r2SCAN+rVV10 run on Ni₃TiTe₅ (space group P2₁/m) (remark: the magnetic order is undecided) finished: magnetic moment = 0.04 Bohr magnetons per atom